Computed values

With PBEsol ΔSCF on r2SCAN+rVV10 geometries, we obtain for a surface Mg atom (bonded to 5 O, and to N of the adsorbate; 0.1 Å above the adsorbate-free surface's top heavy atom; Mg-O 2.03 to 2.31 Å, Mg-adsorbate N 2.45 Å) beside intact adsorbed W(NtBu)2(NMe2)2 on MgO(100) (clean surface) (adsorbate coverage of 0.57 per nm²) (remark: its lab check passed, but had no case like this) a Mg 2p3/2 CLS relative to the substrate component of 0.61 eV.